First-principles data

## ordered CSi1.5Ge2.5 (space group R3m, #160)
HSE06 hybrid DFT results
mean atomic volume: 18 Å³/atom

## Cu8PtNi (space group P4/m, #83), +1.6% equibiaxial strain in (001)
r2SCAN meta-GGA results
mean atomic volume: 12 Å³/atom